* tetragonal HfCuAl<sub>2</sub> (#123), substitutional vanadium on the Hf site, 1 out of 8: HISS average DOS within approximately ±0.4 eV of the Fermi level 0.278 states/eV per atom